Simulation summary

crystal & symmetry & method & remark & formation energy [eV/atom] \\
\hline
CrMoN2 & P63/mmc & r²SCAN & doubtful: it includes the strain energy of another functional's geometry & -0.52 \\
SbNbS4 & Cmmm & GGA-PBEsol & - & -0.49 \\
In2Ga2N3As & R3m & r²SCAN & - & -0.14 \\
pilsenite (Bi4Te3) & - & GGA-PBEsol & - & -0.16 \\